crystal	system	method	remark	result
melt-quenched amorphous InGaZnO4 (quench rate 3 K/ps)	O atom (bonded to 1 Ga and 3 Zn; 3.02 Å from the defect) at interstitial H (charge -1; as H on metal; nearest metals Zn at 1.6 Å, Zn at 1.9 Å, In at 2.5 Å, Zn at 2.7 Å and In at 2.8 Å)	LAK on r²SCAN geometries	such values missed their lab check; a learned potential made the glass; usually not the lowest form at this charge; includes a lasting rearrangement of the glass	quadrupole coupling C_Q of ¹⁷O -2.97 MHz
amorphous phase of In-Ga-Zn-O with 3:1:2 cation stoichiometry	O atom (bonded to 3 In and 1 Zn; 3.17 Å from the defect) at an O vacancy (charge 0; the missing O was bonded to 3 In; nearest metals In at 1.8 Å, In at 1.8 Å, In at 2.1 Å, Ga at 3.6 Å and Zn at 3.7 Å)	r2SCAN	such values missed their lab check; a learned potential made the glass	quadrupole coupling C_Q of ¹⁷O 1.84 MHz; field-gradient asymmetry η 0.79
amorphous In-Ga-Zn oxide (In:Ga:Zn = 2:2:1)	O atom (bonded to 1 In, 1 Ga and 1 Zn; 3.43 Å from the defect) at interstitial H (charge -1; as a hydroxyl; nearest metals Zn at 2.6 Å, In at 2.7 Å, In at 2.8 Å, In at 3.0 Å and Ga at 3.2 Å)	LAK on r²SCAN geometries	such values missed their lab check; a learned potential made the glass; metals trap two of the electrons, and in HSE06 such forms are almost never as stable as charge +1; includes a lasting rearrangement of the glass	quadrupole coupling C_Q of ¹⁷O 4.43 MHz
amorphous phase of In-Ga-Zn-O with 2:1:1 cation stoichiometry	O atom (bonded to 2 In and 1 Ga; 2.82 Å from the defect) at interstitial H (charge +1; as a hydroxyl; nearest metals In at 2.4 Å, In at 2.5 Å, Ga at 2.6 Å, In at 2.8 Å and In at 3.0 Å)	r2SCAN	such values missed their lab check; a learned potential made the glass	quadrupole coupling C_Q of ¹⁷O 4.75 MHz; field-gradient asymmetry η 0.42